Calculated properties

When Sc2SbSe (R-3m) is calculated with r2SCAN, the magnetization M is 0.00 Bohr magnetons per atom. We ran rev-vdW-DF2 on Ga3Te2Se (Cm) and found that its magnetization M is 0.00 Bohr magnetons per atom. We ran HSE06 on Bi2O2Te (P-3m1) and found that its magnetization M is 0.00 Bohr magnetons per atom. We ran r2SCAN on MgBeHfS4 (Pnma) and found that its magnetization M is 0.00 Bohr magnetons per atom. When Na2Ba(O2)(SO4) (Cmc21) is calculated with r2SCAN+rVV10, the magnetization M is 0.00 Bohr magnetons per atom. We ran r2SCAN+rVV10 on Bi2ZnO4 (Pnma) and found that its magnetization M is 0.00 Bohr magnetons per atom. When ThRuAlH2 (P63/mmc) is calculated with r2SCAN, the magnetization M is 0.00 Bohr magnetons per atom. We ran r2SCAN on KGa3O5 (P212121) and found that its magnetization M is 0.00 Bohr magnetons per atom.